First-principles data

According to r2SCAN+rVV10, Na8UO6 (space group R-3) (T = 300 K) has a 50% thermal conductivity accumulation frequency at 100 nm grain size of 48 cm⁻¹ and a 90% thermal conductivity accumulation frequency at 100 nm grain size of 156 cm⁻¹. At the r2SCAN + spin-orbit coupling level, Al6C3N2 (space group R-3m) (remark: The undoped crystal's own electrons and holes change the coefficient by 10 μV/K or more up to 10²⁰ per cm³ at 300 K, up to 10²¹ at 600 K and up to 10²¹ at 900 K, and the second set's often at heavier doping and lower temperature too. Those values, of which some even have their sign reversed, hang on the gap, and on giving electrons and holes the same relaxation time. r2SCAN can close a real gap. HSE06 gives these bands a gap of 0.40 eV) shows an intrinsic carrier concentration at 300 K of 7.9e+19 cm⁻³, an intrinsic carrier concentration at 600 K of 1.7e+20 cm⁻³ and an intrinsic carrier concentration at 900 K of 2.5e+20 cm⁻³. According to r2SCAN + spin-orbit coupling, electron transport in CsBiO2 (space group C2/c) has a maximum power factor per unit relaxation time (PF/τ) at 300 K of 9.8 ×10¹⁰ W/(m K² s), a maximum power factor per unit relaxation time (PF/τ) at 600 K of 25 ×10¹⁰ W/(m K² s) and a maximum power factor per unit relaxation time (PF/τ) at 900 K of 37 ×10¹⁰ W/(m K² s). At the r²SCAN level, La2Pd2O5 (space group P42/m) (T = 600 K) shows a lattice thermal conductivity along the a axis of 3.6 W/m·K, a κ_lat (b axis) of 3.6 W/m·K and a κL,c of 5.2 W/m·K. According to r²SCAN, Ca2MnAs2 (space group Cmc21) (T = 300 K) has a lattice thermal conductivity along the a axis of 3.8 W/m·K, a κ_lat (b axis) of 2.3 W/m·K and a κL,c of 3.0 W/m·K. According to r2SCAN + spin-orbit coupling, electron transport in LaTa7O19 (space group P-6c2) has a 300 K Seebeck coefficient when doped to 1e+18 carriers per cubic centimeter of -597 μV/K, a 300 K Seebeck coefficient when doped to 1e+19 carriers per cubic centimeter of -400 μV/K, a 300 K Seebeck coefficient when doped to 1e+20 carriers per cubic centimeter of -211 μV/K and a 300 K Seebeck coefficient when doped to 1e+21 carriers per cubic centimeter of -53 μV/K. At the r2SCAN + spin-orbit coupling level, PtF4 (space group Fdd2) (remark: The undoped crystal's own electrons and holes change the coefficient by 10 μV/K or more up to 10¹⁸ per cm³ at 900 K, and the second set's often at heavier doping and lower temperature too. Those values hang on the gap, and on giving electrons and holes the same relaxation time. r2SCAN usually makes a gap too narrow. HSE06 gives these bands a gap of 3.33 eV; The holes are so heavy that they may hop rather than move in bands, which the calculation assumes) shows a thermopower S (undoped, T = 900 K) of -462 μV/K. At the r²SCAN level, Mg2(AsO4)F (space group Cc) (remark: signs depend on the cell's orientation) shows an ionic contribution to the Pockels coefficient r11 of -0.42 pm/V, an ionic contribution to the Pockels coefficient r33 of -0.25 pm/V, an ionic contribution to the Pockels coefficient r23 of -0.26 pm/V, an ionic contribution to the Pockels coefficient r21 of -0.16 pm/V, an ionic contribution to the Pockels coefficient r13 of -0.28 pm/V and an ionic contribution to the Pockels coefficient r31 of -0.18 pm/V. According to r2SCAN+rVV10, SrCaZnSb2 (space group Cmc21) has a root-mean-square displacement of Sr along one axis at 298 K of 0.123 Å, a root-mean-square displacement of Ca along one axis at 298 K of 0.104 Å, a root-mean-square displacement of Zn along one axis at 298 K of 0.116 Å and a root-mean-square displacement of Sb along one axis at 298 K of 0.098 Å. At the r²SCAN level, DyAgSn (space group P63mc) shows a root-mean-square displacement of Dy along one axis at 298 K of 0.084 Å, a root-mean-square displacement of Ag along one axis at 298 K of 0.100 Å and a root-mean-square displacement of Sn along one axis at 298 K of 0.082 Å. According to r²SCAN, half-Heusler ZrPdSn has a 11 component of the elastic stiffness tensor in Voigt notation of 199 GPa, a 12 component of the elastic stiffness tensor in Voigt notation of 94.5 GPa and a 44 component of the elastic stiffness tensor in Voigt notation of 69.2 GPa. At the r2SCAN + spin-orbit coupling level, electron transport in orthorhombic WO3 (space group Pbcn) shows a 900 K Seebeck coefficient when doped to 1e+18 carriers per cubic centimeter of -646 μV/K, a 900 K Seebeck coefficient when doped to 1e+19 carriers per cubic centimeter of -448 μV/K, a 900 K Seebeck coefficient when doped to 1e+20 carriers per cubic centimeter of -253 μV/K and a 900 K Seebeck coefficient when doped to 1e+21 carriers per cubic centimeter of -86 μV/K. According to r²SCAN, GaGeAsS (space group P3m1) has a Kurtz–Perry effective second-harmonic generation coefficient dKP of 15.9 pm/V, a largest nonlinear optical coefficient d with fundamental and second harmonic polarised in the same direction of 22.8 pm/V and a Miller's delta of 0.040 pm/V. At the r²SCAN level, SrCu2GeSe4 (space group Ama2) shows a vibrational Helmholtz energy A_vib at 50 K of 25 meV per atom, a vibrational Helmholtz energy A_vib at 100 K of 19 meV per atom, a vibrational Helmholtz energy A_vib at 200 K of -5 meV per atom, a vibrational Helmholtz energy A_vib at 298 K of -40 meV per atom, a vibrational Helmholtz energy A_vib at 600 K of -191 meV per atom and a vibrational Helmholtz energy A_vib at 1000 K of -452 meV per atom. At the r²SCAN level, Ca4PtO6 (space group R-3c) (at 300 K) shows a third- to second-order force ratio F3/F2 in percent at classical thermal displacements of 16, a percentage share of four-phonon interactions in the scattering of heat-conducting phonons of 9 and a percentage of lattice thermal conductivity from wave-like tunnelling of 14. According to HSE06 + spin-orbit coupling, holes in HfZrTiPd4As4 (space group Pm) has a 900 K Seebeck coefficient when doped to 1e+18 carriers per cubic centimeter of 11 μV/K, a 900 K Seebeck coefficient when doped to 1e+19 carriers per cubic centimeter of 12 μV/K, a 900 K Seebeck coefficient when doped to 1e+20 carriers per cubic centimeter of 19 μV/K and a 900 K Seebeck coefficient when doped to 1e+21 carriers per cubic centimeter of 53 μV/K.